Calculated properties

cubic RuSi (space group Pm-3m), rhodium diffusion by exchange with a vacancy, Si sublattice, paired with V_Si, rich limits at the elemental references or the onset of spontaneous vacancy formation, other compounds not considered by r2SCAN (remark: this method missed its lab check; an upper bound; diffusion in real samples may be far faster) => diffusion activation energy at the equilibrium vacancy concentration under Ru-rich conditions 2.30 eV, diffusion activation energy at the equilibrium vacancy concentration under Si-rich conditions 2.57 eV
a-GaZnO (Ga:Zn = 1:2), O atom (of a hydroxyl; neighbours Ga at 1.92 Å (which has 4 O), Zn at 2.08 Å (4 O), Zn at 2.22 Å (5 O); H at 0.970 Å; 0.97 Å from the defect) at interstitial H (charge +1; as a hydroxyl; nearest metals Ga at 2.4 Å, Zn at 2.5 Å, Zn at 2.6 Å, Ga at 2.8 Å and Zn at 3.1 Å), broadening of 1 eV, energy axis shifted so the ZnO peak matches experiment by r2SCAN with half a core hole (remark: not checked against measurements; a learned potential made the glass) => X-ray absorption cross section at the single peak of the oxygen K edge 1.44 Mb
solid V(NMe2)4, molecular crystal, space group P-1, Z = 4 in the primitive cell by PBE0-D4//rev-vdW-DF2 (remark: the same calculation in rev-vdW-DF2 missed its lab check on differences between like compounds; melting and decomposition are ignored; this method overstates metal-organics' vapor pressures, on average over tenfold) => log10 of the vapor pressure in Pa at -25 °C 1.7, log10 of the vapor pressure in Pa at 75 °C 5.9
hexagonal WC (space group P-6m2), Ge impurity, rich limits from the elemental reference phases or the onset of spontaneous vacancy formation, neglecting secondary compound phases by RPBE on r2SCAN geometries (remark: not checked against measurements) => equilibrium interstitial diffusion activation energy Q in the W-rich limit, measured from its lowest-energy site 5.99 eV, equilibrium interstitial diffusion activation energy Q in the C-rich limit, measured from its lowest-energy site 5.58 eV
RhCl(CO)2 adsorbed on the CH3CH(CH2)CH3-precovered (3.0 nm⁻²), Al/Rh-terminated RhAl(110) surface, surface cell area 1.01 nm² by r2SCAN+rVV10//rev-vdW-DF2 (remark: the same calculation in rev-vdW-DF2 missed its lab check on clean surfaces; an adsorbed state may be short-lived; it may split as it lands) => adsorption energy difference from the bare surface (positive if weaker) -0.01 eV
Si(111) capped by a monolayer of Br, one on each topmost Si, etch step (*Si)3SiBr + Cl(g) → Si-Cl-Si, with the radical bridging the two atoms whose bond has parted (Cl• breaking the Si-Si back bond), 1.15 nm² surface cell by r2SCAN+rVV10 (remark: not checked against measurements; the gas has taken charge in one state, which semilocal DFT tends to put too low; without the halogen atom's spin-orbit coupling) => adsorption energy before reaction (negative if bound) -0.49 eV
amorphous In-Zn oxide (In:Zn = 2:1), Zn atom (bonded to 5 O; 2.93 Å from the defect) at interstitial H (charge +1; as a hydroxyl; nearest metals Zn at 2.4 Å, In at 2.5 Å, In at 2.6 Å, In at 2.7 Å and Zn at 2.8 Å) by r2SCAN (remark: such values missed their lab check; a learned potential made the glass) => ⁶⁷Zn NQCC (C_Q) -10.7 MHz, electric-field-gradient (EFG) asymmetry η 0.68
non-crystalline In–Ga–Zn oxide with [In]:[Ga]:[Zn] = 1:2:1, O atom (bonded to 2 Ga and 2 Zn; 3.98 Å from the defect) at an O vacancy holding one H (charge -1; as H on metal; the missing O was bonded to 1 In, 1 Ga and 1 Zn; nearest metals Ga at 1.8 Å, Zn at 2.1 Å, In at 2.6 Å, Zn at 3.0 Å and Ga at 3.2 Å) by HSE06 on r2SCAN geometries (remark: such values missed their lab check; a learned potential made the glass; it may ionize in a larger cell; metals trap two of the electrons, and in HSE06 such forms are almost never as stable as charge +1) => electric quadrupole coupling constant C_Q of the O-17 nucleus -1.87 MHz